Computed values

rhombohedral MoNb (space group R-3m) by MACE-MPA-0 (machine-learned potential) → single-crystal elastic constant C11 285.7 GPa, single-crystal elastic constant C12 167.8 GPa, single-crystal elastic constant C13 141.6 GPa, single-crystal elastic constant C33 344.3 GPa, single-crystal elastic constant C44 8.55 GPa
trigonal Ag3CsO2 (space group P-3m1) by MACE-MPA-0 (machine-learned potential) → single-crystal elastic constant C11 26.60 GPa, single-crystal elastic constant C12 14.01 GPa, single-crystal elastic constant C13 3.70 GPa, single-crystal elastic constant C33 16.60 GPa, single-crystal elastic constant C44 1.53 GPa
rhombohedral SnZn2SiO6 (space group R3) by MACE-MPA-0 (machine-learned potential) → single-crystal elastic constant C11 288.0 GPa, single-crystal elastic constant C12 123.9 GPa, single-crystal elastic constant C13 51.82 GPa, single-crystal elastic constant C33 187.1 GPa, single-crystal elastic constant C44 4.74 GPa
full-Heusler VCo2Si by PET-OMat-S (machine-learned potential) → single-crystal elastic constant C11 218.0 GPa, single-crystal elastic constant C12 228.5 GPa, single-crystal elastic constant C44 120.9 GPa
tetragonal Li2YBaO5 (space group P4/mmm) by MACE-MPA-0 (machine-learned potential) (remark: doubtful: it relaxed to a cell whose proportions differ from the given one's by over 8%) → single-crystal elastic constant C11 107.0 GPa, single-crystal elastic constant C12 93.96 GPa, single-crystal elastic constant C13 76.70 GPa, single-crystal elastic constant C33 128.7 GPa, single-crystal elastic constant C44 18.76 GPa
cubic BiAuCu2 (space group F-43m) by PET-MAD-S 1.6 (machine-learned potential) → single-crystal elastic constant C11 84.93 GPa, single-crystal elastic constant C12 105.0 GPa, single-crystal elastic constant C44 -74.82 GPa
Ti (space group Im-3m) by RPBE (remark: doubtful: the cell is unstable against strain in DFT) → single-crystal elastic constant C11 86.54 GPa, single-crystal elastic constant C12 111.6 GPa, single-crystal elastic constant C44 44.01 GPa
trigonal Zn2SbI (space group P3m1) by MACE-MPA-0+D3(BJ) (machine-learned potential) → single-crystal elastic constant C11 51.53 GPa, single-crystal elastic constant C12 38.05 GPa, single-crystal elastic constant C13 8.67 GPa, single-crystal elastic constant C33 30.78 GPa, single-crystal elastic constant C44 -3.95 GPa